First-principles data

Within r²SCAN, the recoil ejection of HfF from the surface of rearranged form of amorphous HfO2 with F, then modified (O replaced by 2 F: 1.7 per nm²) (kick along the outward surface normal applied to HfF as a unit, 5 Hf-O and 2 Hf-F surface bonds, Hf 3.35 Å beneath the topmost atom, 1.19 nm² supercell, T = 0 K) (remark: a learned potential made the glass) is found to have a pre-kick mean Hf-O bond length to the surface of 2.37 Å, a pre-kick mean Hf-F bond length to the surface of 2.15 Å, a d(Hf-F) within the group, prior to the kick of 1.91 Å, a Q_Bader(group) before recoil of 2.00 e, a Bader charge on the kicked Hf atom before the kick of 2.69 e and an average net atomic charge (Bader) per F atom bonded to it before the recoil is applied of -0.73 e.